First-principles data

compound & case & functional & remark & E$_{ad}$ (negative = bound) [eV] \\
\hline
adsorbed MoOCl$_3$ on Mo(110) with preadsorbed C$_2$H$_5$ at 3.6 per nm² & supercell area of 1.12 nm² & optB88-vdW//rev-vdW-DF2 & the same calculation in rev-vdW-DF2 missed its lab check on clean surfaces; it may split as it lands & -4.53 \\